Computed values

We ran DD-PBE0 on HSE06 geometries on the Au_Si–Se_Si complex in diamond cubic Si (space group Fd-3m) (charge 0, spin 1/2, about Cs symmetry, nucleus: Si with 3 Si at 2.32 to 2.36 Å and 1 Au at 2.37 Å, 2.37 Å from the atom with the most spin, mean of 2 alike) (remark: sensitive to the k-mesh; the isotropic part lacks core polarization) and found that its A_iso(²⁹Si) is -93.8 MHz and its ²⁹Si anisotropic hyperfine parameter b (with A∥ = a + 2b) is -20.3 MHz. When a S-for-C substitution complexed with a vanadium-for-Si substitution in 4H-SiC (4H polytype, charge 0, spin 3/2, on the quasi-cubic site of C and the quasi-cubic site of Si, about Cs symmetry, nucleus: Si with 4 C at 1.82 to 1.91 Å, 3.14 Å from the atom with the most spin, mean of 2 alike) is calculated with PBEsol on HSE06 geometries (remark: the isotropic part lacks core polarization), the A_iso(²⁹Si) is -27.2 MHz and the ²⁹Si anisotropic hyperfine parameter b (with A∥ = a + 2b) is -0.55 MHz. We ran HSE06 on B on Si's site next to Zr on Si's site in alpha-quartz SiO2 (space group P3221) (charge 0, spin 1/2, about C1 symmetry, nucleus: Si with 4 O at 1.60 to 1.61 Å, 4.3 Å from the atom with the most spin) (remark: the isotropic part lacks core polarization) and found that its A_iso(²⁹Si) is -1.23 MHz and its ²⁹Si anisotropic hyperfine parameter b (with A∥ = a + 2b) is -0.21 MHz.